Simulation summary

crystal, system, functional, remark, E_C at 0.33 of ΓZ minus E_CBM (undoped host) [eV], Δ(E_valley − E_CBM) on doping for the conduction valley at fraction 0.33 from Γ toward Z [eV]
"Tl-substituted Si₃Ge (P-4m2, 1.04% of Si atoms replaced, dopant density 3.8×10²⁰ cm⁻³)", "ordered alloy host, neutral dopants in a periodic supercell, site with 2 Si and 2 Ge neighbors, lattice fixed at undoped r2SCAN values, C_2v site, without spin-orbit coupling", TASK on r2SCAN geometries, "not checked against measurements; another form is close in energy, and other methods may prefer it", 0.254, 0.000